With rVV10, we obtain for SnPb2GeSe8 [P2/m] (remark: doubtful: the cell and its end members may not have kept one structure) an energy of mixing from Sn3GeSe8 and Pb3GeSe8 in the P2/m structure of -3.704 meV/atom.